According to WC, HfSi (F-43m) (remark: doubtful: it includes the strain energy of another functional's geometry) has a ΔE (vs. Pnma phase) of 1459 meV per atom.

According to r²SCAN-L, HgO (P63mc) (remark: doubtful: it includes the strain energy of another functional's geometry) has a ΔE (vs. Pnma phase) of 116.5 meV per atom.

According to WC, IrGe (#216) (remark: doubtful: it includes the strain energy of another functional's geometry) has a ΔE (vs. Pnma phase) of 576.1 meV per atom.

According to MS2, 1T-HfSe2 (#164) (remark: doubtful: it includes the strain energy of another functional's geometry) has a ΔE (vs. Pnma phase) of -200.3 meV per atom.

At the vdW-DF-cx level, NbNiSi (#44) (remark: doubtful: it includes the strain energy of another functional's geometry) shows a ΔE (vs. Pnma phase) of 74.25 meV per atom.